Calculated properties

AlFeBi₂O₆ (R3̄), +2% equibiaxial strain in (0001), other strain components zero by PBEsol (remark: doubtful) -> me* 2.18 m0